DFT results

With r²SCAN, we obtain for Ti3GaC (Pm-3m) (-3% biaxial strain in the (001) plane) a density of 5.505 g/cm³, a mean distance to the nearest neighbour of 2.195 Å, a shortest distance from Ti to its first shell of neighbours of 2.011 Å, a longest distance from Ti to its first shell of neighbours of 2.101 Å and a strain normal to the (001) plane of 1.353 %.